Calculated properties

* M-phase (P21/c) HfO₂ (-111) film with 6 layers of metal ions and vacuum on both sides, clean surfaces, 2 Gd substituting for Hf and 1 O vacancy per 44 Å² cell, dopants in the surface cation layer: r2SCAN on r2SCAN+rVV10 geometries (remark: not checked against measurements) solution energy relative to bixbyite Gd₂O₃ and monoclinic HfO₂ -0.424 eV per Gd, change in vacuum-level offset upon doping (face nearer the dopants minus far face) -1.18 eV
* a free-standing (101) film of 6 cation layers cut from tetragonal (P42/nmc) ZrO2, indexed on a 3.6 × 3.6 × 5.2 Å cell, bare, doped with 2 Gd for Zr and 1 O vacancy per 45 Å² cell, dopants in the outermost cation layer: PBEsol on r2SCAN+rVV10 geometries (remark: not checked against measurements) solution energy relative to bixbyite Gd₂O₃ and monoclinic ZrO₂ -0.727 eV per Gd, change in vacuum-level offset upon doping (face nearer the dopants minus far face) -0.16 eV
* free-standing Hf₀.₅Zr₀.₅O₂ slab (parent phase: polar orthorhombic Pca21, orientation: (001), cation layers: 6), polar axis c, Hf and Zr in alternate planes, 1×2 cell, with 2 × (OH⁻ added on the positive face and H⁺ added on the negative face), doped with 2 Gd for Hf and 1 O vacancy per 53 Å² cell, dopants in the outermost cation layer at the polarization's positive face: r2SCAN on r2SCAN+rVV10 geometries (remark: not checked against measurements; includes a lasting rearrangement of the host) solution energy relative to bixbyite Gd₂O₃ and monoclinic HfO₂ -0.372 eV per Gd